[DD-PBE0 on r2SCAN+rVV10 geometries] rock-salt MgO with 2 Be for Mg in 16 formula units, one quasi-random cell, (111) film at -2% biaxial strain, space group P1 (remark: not checked against measurements): calculated energy band gap = 8.2 eV
[HSE06 on r2SCAN+rVV10 geometries] h-BN-like bulk AlN (layers kept flat) with 16.7 cat.% B overall and alternating B-containing and B-free basal planes, fully relaxed Al40B8N48 supercell (remark: this method missed its lab check): calculated energy band gap (counting any defect levels) = 4.4 eV
[LDA] Pca2₁ ZrO2 with 6.25% Ti on the cation sites, +2% biaxial strain relative to the polar phase's (001) plane, lowest-energy orientation for this phase, one Zr30Ti2O64 SQS cell (remark: not checked against measurements): calculated energy band gap (counting any defect levels) = 3.1 eV
[HSE06 on r2SCAN+rVV10 geometries] wurtzite GaN with 41.7% Sc on the cation sublattice, (0001) thin film, -2% epitaxial strain, one Ga28Sc20N48 SQS supercell, lowest unconstrained path found for ferroelectric switching of 48 f.u.: calculated energy band gap (at the transition state) = 3.7 eV
[HSE06 on r2SCAN+rVV10 geometries] Y–Ti co-doped polar o-phase Hf0.5Zr0.5O2 (Pca2_1) with Y on 6.25% and Ti on 3.12% of cation sites, compensated by vacancies on 1.56% of O sites, at zero stress, one Zr15Hf14Y2TiO63 SQS realization, spatially uniform switching, roles of polar and spacer layers exchanged: calculated energy band gap (at the transition state) = 4.5 eV
[HSE06 on r2SCAN+rVV10 geometries] polar orthorhombic ZrO2 (space group Pca2₁), (101) thin film under 0% biaxial strain (remark: not checked against measurements): calculated energy band gap = 5.5 eV
[HSE06 on r2SCAN+rVV10 geometries] Zr-doped rocksalt Al0.75Sc0.25N with Zr on 18.8% of cation sites and charge-compensating cation vacancies on 6.25%, 0 GPa, Al24Sc12Zr9N48 quasirandom supercell, single configuration (remark: this method missed its lab check): calculated energy band gap (counting any defect levels) = 1.6 eV
[HSE06 on r2SCAN+rVV10 geometries] Pca2₁ Hf0.5Zr0.5O2 with 6.25% Ge on the cation sites, (111) thin film, -1% epitaxial strain, one Hf15Zr15Ge2O64 SQS supercell, lowest unconstrained path found for ferroelectric switching of 32 f.u.: calculated energy band gap (at the transition state) = 5.8 eV